Simulation summary

O₂Sb₃Sr₆ (#139) by r²SCAN+rVV10 -> Vzz at the O nucleus -0.30 ×10²¹ V/m², EFG asymmetry parameter η at the O site 0.00, unsigned quadrupole coupling constant (QCC) of O 0.189 MHz, O NQR frequency ν_NQR (highest line) 0.057 MHz
La2Pt4In3Sn (P-4m2) by r2SCAN -> interband imaginary permittivity ε″ at 0.5 eV 86, interband imaginary permittivity ε″ at 0.75 eV 49, interband imaginary permittivity ε″ at 1 eV 33, interband imaginary permittivity ε″ at 1.25 eV 24, interband imaginary permittivity ε″ at 1.5 eV 20, interband imaginary permittivity ε″ at 2 eV 13
CsNiScF6 (Imma) by r²SCAN+U -> electron effective mass for density of states calculations 15 m_0, NC (300 K) 1.4e+21 cm^-3, CB1–CB2 separation within the CBM spin channel 0.00 eV, hole eff. mass 5.3 m_0, hole density-of-states effective mass 9.2 m_0, effective density of states at the valence band edge at room temperature 7e+20 cm^-3
KCmO₂ (#166) by r2SCAN -> calculated minimum direct band gap 2.85 eV
AlLa₂OY (#123) by r2SCAN -> shear modulus μ 42.1 GPa, modulus of elasticity in tension 106 GPa, Poisson's ratio ν 0.26, density 5.63 g cm⁻³, modulus of hydrostatic compression 73.7 GPa, universal elastic anisotropy index 0.45
Sc5Ni4Au (P4/mmm) by r2SCAN -> ΔHf -0.54 eV atom⁻¹
Al₈SrY₃ (#156) by r2SCAN -> ΔHf -0.46 eV atom⁻¹
Zr3RhPt2ZnAl2 (Amm2) by r2SCAN -> C_abs/V of a small sphere in water (400–700 nm) 13 μm²/μm³, C_abs/V of a small sphere in water (700–1350 nm) 5.2 μm²/μm³
CaGa₂Zn₁₀ (#69) by r2SCAN -> ΔHf -0.12 eV atom⁻¹
Ta3Ru4Ga (P4/mmm) by r2SCAN -> real part of the dielectric function at 633 nm 16, imaginary part of the dielectric constant at a wavelength of 633 nm 24
C₅H₆MnN₂O₆ (#14) by r²SCAN+U+rVV10 -> energy separation to the next valence band of the same spin 0.00 eV
Al₄CaCu₉ (#140) by r2SCAN -> plasma frequency 4.42 eV, √⟨v_F²⟩ 4.93 ×10⁵ m/s, product of electrical resistivity ρ and carrier mean free path λ 13.4 ×10⁻¹⁶ Ω m², min. plasma freq. 4.11 eV, Drude plasma energy (maximum over directions) 4.98 eV, product of resistivity and electron mean free path along the most favourable axis 11.0 ×10⁻¹⁶ Ω m²
NaCHN4·H2O (Pmma) by r²SCAN+rVV10 -> Vzz at the O nucleus -12.8 ×10²¹ V/m², EFG asymmetry parameter η at the O site 0.86, unsigned quadrupole coupling constant (QCC) of O 7.93 MHz, O NQR frequency ν_NQR (highest line) 2.14 MHz
LiLa2RuO6 (P21/c) by HSE06 -> calculated minimum direct band gap 2.55 eV
Cr₂Na₂Se₆Sn (#12) by r2SCAN -> volume 23.5 Å3/atom
cubic BaFeO₃ (#221) by r²SCAN+U -> plasma frequency 3.18 eV, √⟨v_F²⟩ 5.58 ×10⁵ m/s, product of electrical resistivity ρ and carrier mean free path λ 29.9 ×10⁻¹⁶ Ω m², current spin polarization 100 %
Na₃NpO₄(OH)₂·6H₂O (#15) by r²SCAN+rVV10 -> elastic stiffness C11 54.1 GPa, elastic stiffness C12 21.6 GPa, elastic stiffness C13 24.6 GPa, elastic stiffness C22 59.9 GPa, elastic stiffness C23 31.1 GPa, elastic stiffness C33 64.8 GPa
C9H10CuN6O (P-1) by r²SCAN+rVV10 -> conduction-band effective mass at 15° from [10−1] 37 m_0
Ca₂GaPd₄Sn₃ (#115) by r2SCAN -> interband imaginary permittivity ε″ at 3 eV 4.3, interband imaginary permittivity ε″ at 5 eV 6.3
Cs2SrBrCl3 (Immm) by r²SCAN+rVV10 -> electron effective mass for density of states calculations 0.44 m_0, NC (300 K) 7.4e+18 cm^-3, energy separation to the next conduction band 0.58 eV, hole eff. mass 10 m_0, hole density-of-states effective mass 11 m_0, effective density of states at the valence band edge at room temperature 9.8e+20 cm^-3
TiCu6Zn6 (Immm) by r2SCAN -> shortest Cu–Cu distance 2.42 Å, closest Cu–Zn contact distance 2.47 Å, closest Ti–Zn contact distance 2.84 Å
As₂Be₂Mg (#164) by r2SCAN -> electron effective mass for density of states calculations 0.50 m_0, NC (300 K) 9e+18 cm^-3, energy separation to the next conduction band 4.68 eV, hole eff. mass 0.59 m_0, hole density-of-states effective mass 1.1 m_0, effective density of states at the valence band edge at room temperature 2.7e+19 cm^-3
C7H7IO2 (P21) by r²SCAN+rVV10 -> avg. Bader vol. (C) 8.5 Å3, avg. Bader vol. (H) 6.6 Å3, avg. Bader vol. (O) 17.2 Å3, avg. Bader vol. (I) 42.8 Å3
Ba2Zn2SnSi (P-6m2) by r2SCAN -> real part of the dielectric function at 633 nm 1.1, imaginary part of the dielectric constant at a wavelength of 633 nm 13